First-principles data

DD-PBE0 on HSE06 geometries predicts that substitutional Mn in c-silicon (charge state +1, S = 1, approximately T_d symmetry) (remark: may be spin-contaminated) has a summed spin population Σρ(Mn) of 3.62 electrons and a summed spin population Σρ(Si) of -1.62 electrons.